Calculated properties

- PdAgTl2Cl6 in Fm-3m: PBEsol+DMFT largest lasting moment of a d shell in the paramagnet 0.276 μB, largest instantaneous moment of a d shell 1.064 μB
- GaAl4N5 in I-4, (100) surface, 3.5 Å film: HSE06 electron affinity 4.53 eV
- BaIrGeO6 in P312, (11-20) surface, 10.2 Å film: HSE06 (remark: not the ground state) ionization energy 7.23 eV
- monoclinic nickel palladium silicide (NiPd₂Si₄) in C2/m: revTPSS (remark: doubtful: it includes the strain energy of another functional's geometry) formation energy -0.40 eV/atom